First-principles data

1. ZrTa5C6 (space group C2/m), dilute O solute: r²SCAN enthalpy of solution of O substituting for C -3.13 eV, E_sol(O_C) at the solubility limit 1.56 eV, ΔV per O-for-C substitution 1.3 Å3
2. C4 Hf1 Nb3 (space group Pm-3m), dilute O solute: LDA enthalpy of solution of O substituting for C -3.78 eV, E_sol(O_C) at the solubility limit 0.97 eV, ΔV per O-for-C substitution 0.5 Å3